Formula	Space group	Case	Method	Remark	Result
first intermediate (IM1) of the aqueous Si(OH)F2-OSiH3 + H3PO4 reaction (Si–O cleavage, SiO2 cluster model)	-	2 further explicit waters, etchant at 1 mol/L, associative path; at this point: adduct	B3LYP-D4/C-PCM	-	Si-O distance (bond to the leaving group) 1.671 Å
cubic SiC	F-43m, cubic	interstitial C at the C core of the Lomer edge dislocation, Burgers vector 1/2⟨110⟩, line along ⟨110⟩, glide plane (001), core structure: 5/7 ring, one defect per 12.3 Å of line	DFT-r2SCAN	this method missed its lab check in Si; may be much too strong, as the cell's other dislocations add to the shear; the crystal between the cell's cores is strongly sheared	binding energy to the dislocation (positive if they attract, charge +1) 2.73 eV; binding energy to the dislocation (positive if they attract, charge +2) 2.68 eV; binding energy to the dislocation (positive if they attract, charge 0) 3.20 eV
amorphous HfO2 with 6.7 OH per nm²	-	C atom (in C9H21O3Ti; bonded to 3 H and C; one of 6 alike) of the adsorbed product of the step O-H* + Ti(OiPr)4 → O-Ti(OiPr)3* + iPrOH, coverage 0.84 per nm²	PBEsol ΔSCF on r2SCAN+rVV10 geometries	not checked against measurements; one small patch, and a learned potential made the glass; the product may have lower forms	core-level C 1s binding-energy shift (relative to C bonded to 3 H and C in gaseous Ti(OiPr)4) -0.74 eV
Zr on Ta's site in amorphous TaB2	-	mean over sites	DFT-r2SCAN	not checked against measurements; a learned potential made the glass; sites were chosen for an easy hop of the host's atom	binding energy to a neighbouring Ta vacancy (positive if they attract) 0.21 eV; barrier to hop into a neighbouring Ta vacancy 1.75 eV; activation energy of the vacancy hop relative to Ta's own (barrier difference less binding) -0.35 eV
gaseous Sb(SiMe3)Cl2	-	name: dichloro(trimethylsilyl)antimony	G0W0@ωB97X-D3(BJ)//ωB97X-D3(BJ)	not checked against measurements	binding energy of occupied level 8 (counted from the highest, with levels of like energy grouped) 13.2 eV; binding energy of occupied level 9 (counted from the highest, with levels of like energy grouped) 14.0 eV; binding energy of occupied level 10 (counted from the highest, with levels of like energy grouped) 14.3 eV; binding energy of occupied level 11 (counted from the highest, with levels of like energy grouped) 14.8 eV; binding energy of occupied level 12 (counted from the highest, with levels of like energy grouped) 15.7 eV; binding energy of occupied level 13 (counted from the highest, with levels of like energy grouped) 17.9 eV
AlH2Cl* → AlHCl* + H* step on the (101) face of Al/Cu-terminated θ-CuAl2	-	-	harmonic transition-state theory on r2SCAN+rVV10//rev-vdW-DF2	the same calculation in rev-vdW-DF2 missed its lab check on barriers	log10 of the forward rate constant in s⁻¹ (200 °C) 12.2; log10 of the forward rate constant in s⁻¹ (300 °C) 12.3; log10 of the forward rate constant in s⁻¹ (400 °C) 12.4; log10 of the backward rate constant in s⁻¹ (300 °C, per site at unit coverages) 9.2; log10 of the reaction probability per collision from the gas (300 °C) 0.0
cubic ordered Ga0.75Al0.25P	P-43m, cubic	Re incorporated on the Ga sublattice (Re_Ga), ordered alloy, under the most favorable growth conditions for the defect, Δμ_Re = -0.13 eV and Δμ_Ga = -0.39 eV relative to the elemental phases	r2SCAN with HSE06 band edges	not checked against measurements	formation energy with Fermi level at valence band top (charge +2) 1.67 eV; formation energy with Fermi level at valence band top (charge +1) 1.79 eV; formation energy with Fermi level at valence band top (charge 0) 2.43 eV; formation energy with Fermi level at valence band top (charge -1) 4.31 eV; formation energy with Fermi level at valence band top (charge -2) 6.72 eV; formation energy with Fermi level at valence band top (charge -3) 9.55 eV
P-4m2 phase of InAlP2 in which cadmium substitutes for 12.5% of the aluminum atoms (1.4×10²¹ dopants per cm³)	-	ordered alloy phase, periodic dopants in the neutral charge state, undoped r2SCAN lattice vectors, spin-orbit effects omitted	LAK on r2SCAN geometries	the same calculation in HSE06 missed its lab check	calculated change in the band gap on doping (between the host-like band edges) -0.021 eV